Computed values

r²SCAN+U predicts that Cs2 Cu3 F12 Li1 (R-3m) has a formation energy from the elements of -2.17 eV/atom.
r²SCAN+rVV10 gives Au3P2 (Cmcm) (no spin) a formation energy from the elements of 0.02 eV/atom.
r²SCAN+rVV10 gives Bi1 In5 Se1 (P-3m1) an average volume per atom of 29.8 Å3/atom.
r²SCAN predicts that Co1 Ir1 Mn1 Si1 (F-43m) has a formation energy from the elements of -0.29 eV/atom.